Calculated properties

| Crystal | Symmetry | Case | Functional | Remark | Result | experimental value |
|---|---|---|---|---|---|---|
| trigonal hafnium zirconium vanadium nitride HfZrVN3 | P3m1, #156 | Ti_Zr, 1 in every 4 substituted | GGA-PBEsol | - | spin polarization near the Fermi level 1.78 %; total spin magnetic moment of the cell 0.382 μ_B; largest local magnetic moment (spin contribution) 0.639 μ_B | - |
| cubic CrAu3 intermetallic | Pm-3m, #221 | (111) slab, 9.3-Å-thick slab | GGA-PBEsol | - | spin polarization near the Fermi level 36.77 %; largest local magnetic moment (spin contribution) 3.756 μ_B | - |
| cubic Co3Cu intermetallic | Pm-3m, #221 | (111) slab, 4.1-Å-thick slab | GGA-PBE | doubtful | spin polarization near the Fermi level -58.86 % | - |
| monoclinic SbVSe4 | P2/m, #10 | 2D slab, layer count 1 | GGA-PBE | doubtful | spin polarization near the Fermi level 36.78 % | - |
| tetragonal MnFeNi2 intermetallic | I-4m2, #119 | (100) slab, 5.3-Å-thick slab | r²SCAN | doubtful | spin polarization near the Fermi level -50.32 % | - |
| cubic manganese iron cobalt silicide MnFeCoSi | F-43m, #216 | V_Mn^×, 32-atom supercell | DFT-LDA | - | spin polarization near the Fermi level 13.84 %; total spin magnetic moment of the cell 28.92 μ_B; largest local magnetic moment (spin contribution) 2.497 μ_B | - |
| hexagonal KCo2In9 intermetallic | P6/mmm, #191 | Fe_Co, 1 in every 4 substituted | GGA-PBEsol | - | spin polarization near the Fermi level -10.84 %; total spin magnetic moment of the cell 0.435 μ_B; largest local magnetic moment (spin contribution) 0.802 μ_B | - |
| Ti3VO8 | Cmmm | neutral O vacancy (site 2 of 3), 24-atom cell | r²SCAN | doubtful: the average over energy may be far from the value at the Fermi level itself, and can even change the other way | spin polarization near the Fermi level 75.79 % | - |
| L10 NiFe (110) surface | P4/mmm, #123 | 5.2-Å-thick slab | GGA-PBEsol | doubtful | spin polarization near the Fermi level -58.91 % | - |
| PtPd2Ni | R3m | - | GGA-PBEsol | - | spin polarization near the Fermi level -26.83 %; largest local magnetic moment (spin contribution) 0.799 μ_B | - |
| tetragonal ferrous chloride (FeCl2) | P4_2/mnm, #136 | (100) slab, 11.9-Å-thick slab | GGA-PBE | not the ground state | spin polarization near the Fermi level -100 %; largest local magnetic moment (spin contribution) 3.404 μ_B | - |
| Mg6Cu16Si7-type Mn6Ni16Ge7 | - | Ga_Ge (site 1 of 2), 1 in every 7 substituted | GGA-PBEsol | doubtful: the average over energy may be far from the value at the Fermi level itself, and can even change the other way | spin polarization near the Fermi level -14.33 % | - |
| L12 Ni3Fe | Pm-3m | - | GGA-PBE | - | spin polarization near the Fermi level -59.67 %; largest local magnetic moment (spin contribution) 2.914 μ_B | ordered moment 2.97 μB (Cu3Au type, for Fe, ordered, neutron diffraction) |
| Mn3Ge | P63/mmc | (0001) surface, 8.2 Å film | GGA-PBEsol | - | spin polarization near the Fermi level 49.13 %; largest local magnetic moment (spin contribution) 1.027 μ_B | - |
| tetragonal ScBSe3 | I-4m2, #119 | Co_B, (001) biaxial strain ε∥ = -1.5% (ordered-cell indexing), 1 of 5 sublattice sites | GGA-PBE | - | spin polarization near the Fermi level 1.64 %; total spin magnetic moment of the cell 3.223 μ_B; largest local magnetic moment (spin contribution) 2.079 μ_B | - |
| SmPd2Ga2 | I4/mmm | (100) surface, 4.1 Å film | DFT-LDA | - | spin polarization near the Fermi level 80.88 %; largest local magnetic moment (spin contribution) 5.552 μ_B | - |